Simulation summary

1. Ag adatom on W(100): r²SCAN+rVV10 (remark: the slab's magnetism may be an artefact) nearest-neighbor W distance at the lowest-energy site 2.85 Å, h_ad at the global-minimum site (zero at the clean surface's outermost atom) 1.80 Å, Bader partial charge at the energetically preferred site -0.36 e, absolute value of the Hirshfeld-projected spin moment on the adatom, most stable site 0.00 Bohr magnetons